Calculated properties

bare Ru(0001) slab, Zr atom (bonded to 4 N, and to 2 Ru of the surface) of intact adsorbed Zr(NEtMe)4, adsorption density 0.63 nm⁻² / PBEsol ΔSCF on r2SCAN+rVV10 geometries (remark: its lab check passed, but had no case like this; its calibration, in a metal, may not carry over; less sure for a transition metal in a compound) / core-level Zr 3d5/2 binding energy (from the Fermi level, calibrated to one measured line): 179.77 eV
hydroxylated monoclinic ZrO2(-111), with 4.5 bridging OH per nm², surface Zr atom (bonded to 6 O, and to N of the adsorbate; 1.6 Å below the adsorbate-free surface's top heavy atom) beside intact adsorbed imidazole, coverage 0.75 per nm² / r2SCAN ΔSCF on r2SCAN+rVV10 geometries (remark: its lab check passed, but had no case like this; its calibration, in a metal, may not carry over; less sure for a transition metal in a compound) / core-level Zr 3d5/2 binding energy (from the vacuum level of the adsorbate-free surface, calibrated to one measured line): 185.84 eV
TiN(111) slab capped by a complete layer of NH in place of the next N plane, Zr atom (bonded to 4 Cl, and to 3 N of the surface) of intact adsorbed ZrCl4, adsorption density 1.08 nm⁻² / r2SCAN ΔSCF on r2SCAN+rVV10 geometries (remark: its lab check passed, but had no case like this; an idealized termination; its calibration, in a metal, may not carry over; less sure for a transition metal in a compound) / core-level Zr 3d5/2 binding energy (from the Fermi level, calibrated to one measured line): 181.52 eV